bare Pt(111) substrate, ordered monolayer of the phosphonic acid C4H11O3P (R-PO(OH)2 → RPO3H* + ½ H2, R = butyl)
functional: r2SCAN+rVV10 on rev-vdW-DF2 geometries
remark: not checked against measurements; a small difference, which magnifies errors
ΔE per added molecule (3.75 → 4.28 molecules/nm², ΔE < 0 favorable): -0.9 eV

Sn–O bond cleavage by H3PO4 in the tin silicate cluster model SnF3-OSi(OH)3 in aqueous solution, microsolvated by 3 extra waters, 1 mol/L etchant, metal binds the entering ligand first
functional: PBE0-D3(BJ)/SMD//B3LYP-D4
remark: this method missed its lab check; the change with temperature is unreliable; the metal has fewer neighbors than in many solids, so may react far more easily than its film; the metal may hold too few waters; ωB97M-V's barriers on metals are below measured ones; forms with a further bridge, which can be much lower, were left out
common logarithm of the transition-state theory (TST) rate per bond per second in 1 molar etchant at 80 °C: 2.9
common logarithm of the transition-state theory (TST) rate per bond per second in 1 molar etchant at 160 °C: 4.7

corundum (Al2O3), germanium substitutional on aluminum neighboring a germanium substitutional on aluminum, charge +1, spin 1/2, about C3 symmetry, nucleus: Ge with 6 O at 1.87 to 1.94 Å, part of the defect, 2.84 Å from the atom with the most spin
functional: HSE
remark: this charge is never the stable one; the isotropic part lacks core polarization
smallest-magnitude principal value of the ⁷³Ge hyperfine tensor: -0.02 MHz
⁷³Ge A-tensor principal component (second largest in magnitude): 0.37 MHz
⁷³Ge principal hyperfine coupling constant (largest in magnitude): 0.37 MHz

Ir in Fm-3m, brittle cleavage parallel to the (110) crystallographic plane, stepped fracture surface, lateral cell size 2.72 Å by 7.69 Å
functional: r²SCAN
remark: not checked against measurements; r2SCAN probably overstates the clean faces' magnetism
Griffith work of fracture after relaxation (both fracture surfaces together, lowest-energy structure identified by r2SCAN): 6.21 J m-2

Fe_4 on clean rutile TiO2(110), most stable three-dimensional or standing geometry
functional: r2SCAN+rVV10
remark: depends on the slab's thickness
shortest intracluster Fe–Fe distance: 2.32 Å
minimum distance to surface O atoms: 1.98 Å
Q_Bader of the cluster: 1.86 e
net spin magnetisation of the cluster by Hirshfeld partitioning: 11.8 μ_B
cluster–substrate binding energy excluding the relaxation of the detached cluster (positive = bound): 5.95 eV

the reaction CH2C(CH2)NH* → CH2C(CH2)N* + H* on Ni/Si-terminated NiSi(010) (axes b < a < c)
functional: harmonic transition-state theory on rev-vdW-DF2
remark: this method missed its lab check on barriers
log₁₀ of the forward rate constant kf (s⁻¹) at 200 °C: 2.2
log₁₀ of the forward rate constant kf (s⁻¹) at 300 °C: 4.1
log₁₀ of the forward rate constant kf (s⁻¹) at 400 °C: 5.4
common logarithm of the rate constant of the back reaction in s⁻¹ per site, at 300 °C and unit coverages: 3.7

initially bare Ru(10-10), after adsorbing 8.7 Br per nm², reaction HBr(g) → Br(surface) + 1/2 H2(g), 0.92 nm² cell
functional: RPBE//r2SCAN+rVV10
remark: r2SCAN+rVV10 missed its lab check; r2SCAN+rVV10's magnetism here may be an artefact
coverage-averaged reaction energy, 0 → this coverage: -1.04 eV

short-circuited CoSi2(001)/Hf0.5Zr0.5O2(001)/CoSi2(001) capacitor with a ferroelectric Pca2_1 film and Si-terminated electrodes, 8 cation planes thick, ordered alloy, fluorite-type CoSi2 strained to fit the film, abrupt single-domain model, polarization counted from cubic fluorite, with 1/2 O removed and 1/2 N added for each outermost cation at its top interface, polarized away from the top interface
functional: r2SCAN+rVV10
remark: not checked against measurements; the electrode is strained by up to 5.1%; includes any change in the interface's reconstruction
energy change from the stoichiometric interface (relative to O2 and N2 at 0 K, uncorrected): 3.09 eV per O replaced

N-vacancy defect near the interface of pseudomorphically strained Al0.25Ga0.75N on GaN(0001), 6.2 Å into the GaN from interface 2, the N face, (000-1), of GaN against Al0.25Ga0.75N, total charge +1, reaction: the N vacancy + H2 → 2 H on its cations
functional: HISS
remark: one path at one site in one model; not checked against measurements
energy barrier from the initial state to the transition state: 0.18 eV
activation energy of the reverse reaction: 2.16 eV
reaction energy ΔEr (EFS − EIS): -1.98 eV

the aqueous equilibrium [Ce(C2H6O7P2)(H2O)6]⁺ ⇌ [Ce(C2H5O7P2)(H2O)6] + H⁺, ligand, in any protonation state: 1-hydroxyethane-1,1-diphosphonate
functional: r2SCAN-D4/SMD//B3LYP-D4 with no outer waters and a literature proton hydration energy
remark: the same calculation in ωB97M-V/SMD missed its lab check; the method's mean absolute error on like measurements is 4.0 log units; Ce's f orbital was held fixed, which can move it by several kJ/mol
acid dissociation constant (pKa) at 25 °C: 2.4

bixbyite Y2O3, calcium substitutional on yttrium, charge -1, on the Y site with 6 O at 2.28 Å, atom: Y with 6 O at 2.22 to 2.36 Å, 3.5 Å from the defect
functional: r²SCAN
Y Bader charge q (ground state): 2.19 e
Bader charge difference Δq of Y (defective minus pristine crystal): -0.01 e

amorphous ternary oxide containing indium and gallium in a mole ratio of 2 to 1, O atom (bonded to 3 In and 1 Ga; 3.17 Å from the defect) at an O vacancy (charge 0; the missing O was bonded to 2 In and 1 Ga; nearest metals In at 1.6 Å, Ga at 1.7 Å, In at 2.6 Å, In at 3.3 Å and In at 3.6 Å)
functional: HSE06 on r2SCAN geometries
remark: such values missed their lab check; a learned potential made the glass
¹⁷O quadrupole coupling constant (C_Q): 1.21 MHz

a free-standing (100) film of 6 cation layers cut from body-centred tetragonal (P42/mnm) AlN, indexed on a 5.3 × 5.3 × 3.1 Å cell, 2×1 cell, with 3 H2O taken up on each face per 33 Å² cell
functional: r2SCAN+rVV10
remark: not checked against measurements
cation interlayer distance d_1,2, counted from the surface and averaged over the two sides of the slab: 2.648 Å
cation interlayer distance d_2,3, counted from the surface and averaged over the two sides of the slab: 2.629 Å
cation interlayer distance d_3,4, counted from the surface and averaged over the two sides of the slab: 2.634 Å

ClF3 adsorbed on chlorinated monoclinic HfO2(-111), with 2.3 terminal Cl and 6.9 bridging Cl per nm², coverage 0.76 per nm², intact
functional: HSE06-D3//r2SCAN+rVV10
remark: not checked against measurements; partly dissociated, with a bond stretched by over 18%; at best metastable, as a reacted form is lower in r2SCAN+rVV10
E_slab+ads − E_slab − E_ads,free: -0.46 eV

a C dangling bond (backed by three Si, a C adatom over a second-layer C) near the interface of SiO2 on the polar faces of 4H-SiC, 0.5 Å into the amorphous SiO2 from interface 1, the Si face, (0001), of 4H-SiC against SiO2, total charge 0, reaction: C• + HF → C-F + H
functional: r2SCAN+rVV10
remark: one path at one site in one model; a route with other bond changes is lower; the released atom ends up bonded, not free; an end point may not be fully relaxed; more than one step, with one saddle converged; the path dips below its start; not checked against measurements
energy barrier from the initial state to the transition state: 1.53 eV

the reaction Rh(acac)(cod)* → Rh(acac)* + cod* on Rh(211) precovered with 7.9 NH per nm², 1.78 nm² cell, acac: acetylacetonate, cod: 1,5-cyclooctadiene
functional: RPBE//rev-vdW-DF2
remark: the surface itself rearranges; the path may rise further; only an estimate, as no saddle converged; the reactant is unbound in this method, so this means little
energy barrier for the surface reaction from the adsorbed initial state: 2.08 eV

ordered Hf0.5Zr0.5O2 in P-1, silicon substitutional on oxygen, chemically ordered alloy, 2i lattice site, neighbour shell of 1 Hf, 2 Zr and 1 O with mean radius 2.20 Å
functional: DD-RSH-CAM
remark: this charge state isn't settled
closest silicon–hafnium distance, charge state -3: 2.46 Å
off-center displacement of Si (charge state -3): 1.29 Å

normal spinel Al2MgO4, calcium substitutional on aluminum
functional: HSE
remark: a lower state may be missing; the host's gap may be too narrow; not checked against measurements
(0/+) level relative to the valence band maximum: 0.35 eV
(0/+) level's depth below the conduction band minimum: 6.83 eV
(-/0) level relative to the valence band maximum: 0.81 eV
(-/0) level's depth below the conduction band minimum: 6.37 eV

amorphous indium gallium zinc oxide with an atomic ratio of In:Ga:Zn = 2:1:3, In atom (bonded to 6 O; to 5 O without the defect; 3.39 Å from the defect) at an O vacancy (charge +2; the missing O was bonded to 1 Ga and 2 Zn; nearest metals Zn at 2.0 Å, Ga at 2.4 Å, Zn at 2.7 Å, Zn at 2.8 Å and Ga at 3.3 Å)
functional: r²SCAN
remark: not checked against measurements; a learned potential made the glass; includes a lasting rearrangement of the glass; without the cell's charged background, about 0.2 eV higher per unit of positive charge; with the core hole its sign may differ
In 1s binding energy shift without final-state effects, relative to the In average in the defect-free film: -0.26 eV
initial-state In 1s core-level shift (CLS) from the same atom's binding energy in the pristine structure: -0.33 eV

Pd_3 cluster on TiN(111) with O at 100% of the next-layer N sites, best structure from the search, no reaction with the substrate
functional: r2SCAN+rVV10
remark: this method missed its lab check; an idealized termination
Eb/n relative to isolated adatoms (positive = attractive): 0.34 eV
energy to remove one atom from the cluster as an isolated adatom: 0.75 eV
binding energy per atom relative to free atoms (positive = bound): 2.17 eV

the reaction Cu(hfac)2(g) + 2 Zn(C2H5)2(g) → Cu(s) + 2 Zn(C2H5)(hfac)(g) + C2H4(g) + C2H6(g), hfac: hexafluoroacetylacetonate
functional: rev-vdW-DF2
remark: this method missed its lab check, putting depositions too far uphill
reaction energy (electronic): -2.43 eV
Gibbs free energy of reaction at 200 °C and 1 bar partial pressure of each gas: -3.19 eV
Gibbs free energy of reaction at 300 °C and 1 bar partial pressure of each gas: -3.34 eV
Gibbs free energy of reaction at 400 °C and 1 bar partial pressure of each gas: -3.50 eV

SiCl3N(CH3)2* on Si-terminated HfSi(210) (cell axes b < c < a)
functional: RPBE//rev-vdW-DF2
remark: the same calculation in rev-vdW-DF2 missed its lab check
chemisorption or physisorption energy (negative if bound): 0.42 eV
formation energy relative to CH4(g), NH3(g), SiH4(g), HCl(g) and H2(g): 0.24 eV

α-cristobalite SiO2(101) with 4.9 single silanols per nm², band of the Hf-O stretch of OH bonded to Hf (mixed with the bend of OH bonded to Hf; the lower in wavenumber of 2 such; one mode per cell) at the reacting site before the step Hf-O-H* + SiMe3(NMe2) → Hf-O-SiMe3* + HNMe2 (earlier: HfCl4 binds at O-H and loses Cl as HCl, then H2O replaces the grafted group's Cl with OH, releasing HCl (three times)), 1.6 nm² cell
functional: r2SCAN+rVV10
remark: less sure, as it couples to atoms that were held
band composition (share of the assigned motion): 55 %

rutile SnO2, cobalt substitutional on tin, charge 0, spin 1/2, about D2h symmetry
functional: PBEsol on HSE06 geometries
integrated spin density summed over all Co sites: 0.76 electrons
integrated spin density summed over all O sites: 0.25 electrons
integrated spin density summed over all Sn sites: -0.01 electrons